Crystal  Case  Method  Remark  EC − EF at the interface that the polarisation points away from [eV]  Schottky barrier for electrons ΦBn (P toward the contact) [eV]  φBp at the interface where P points from the electrode into the film [eV]  p-type Schottky barrier with polarisation pointing towards the interface [eV]
ferroelectric Pca2_1 Hf0.5Zr0.5O2(111) film sandwiched between Ru(0001) electrodes under short-circuit conditions  6 cation planes thick, ordered alloy, hcp Ru strained to fit the film, abrupt single-domain model, polarization counted from cubic fluorite, with Ta in place of all the outermost cations and 1/2 O added for each outermost cation at its top interface, polarized away from the top interface  HSE06 band edges on the r²SCAN+rVV10 line-up  this method missed its lab check  1.62  2.49  4.14  3.27
ferroelectric Pca2_1 Hf0.5Zr0.5O2(001) film sandwiched between W(110) electrodes under short-circuit conditions  abrupt-interface single-domain slab with 8 cation planes, ordered cation arrangement, -1% equibiaxial strain, film lattice imposed in plane on bcc W, zero of polarization at cubic fluorite  PBEsol with a finer k-mesh on r²SCAN+rVV10 geometries  the same calculation in HSE06 missed its lab check  1.44  1.63  2.62  2.43
ferroelectric Pca2_1 Hf0.5Zr0.5O2(001) film sandwiched between Mo(110) electrodes under short-circuit conditions  8 cation layers, chemically ordered alloy, body-centered cubic Mo strained into lattice match with the film, sharp-interface monodomain model, P relative to Fm-3m fluorite, top-interface N excess of 1/2 per terminating cation, polarized from top to bottom  HSE06 band edges on the r²SCAN+rVV10 line-up  this method missed its lab check  1.93  1.93  3.84  3.84